Calculated properties

[DD-RSH-CAM] Tl2ZrBr5I (I4mm, tetragonal), same cell size and shape as Cs2ZrBr5I: computed min. direct gap = 4.382 eV
[HSE06 hybrid DFT] CaIn2SnO6 (R3, rhombohedral), under 9 GPa pressure: computed min. direct gap = 3.805 eV